Formula	Symmetry	Theory	Absorption of a small sphere in water (400 to 700 nm) [μm²/μm³]	Absorption of a small sphere in water (700 to 1350 nm) [μm²/μm³]
Ca2Cu2Rh	No. 71	DFT (r2SCAN)	21	5.7
AuBa3Pd8	No. 160	DFT (r2SCAN)	15	6.6
Ca2PdZn6	No. 164	DFT (r2SCAN)	20	3.0
Ag2AuF	No. 160	DFT (r2SCAN)	40	1.1
ScBC	P63/mmc	DFT (r2SCAN)	17	5.9
Ag4Au8In	No. 25	DFT (r2SCAN)	31	1.7
MoPZr	No. 189	DFT (r2SCAN)	7.4	3.6
Mo7V3	No. 12	DFT (r2SCAN)	9.8	3.7
AuBPt3	No. 12	DFT (r2SCAN)	21	4.1
Ta2MoRh	Fm-3m	DFT (r2SCAN)	7.1	4.3
Al2Ge2Sr	No. 62	DFT (r2SCAN)	6.0	0.81
Ba6AgZn5	Cmmm	DFT (r2SCAN)	36	8.9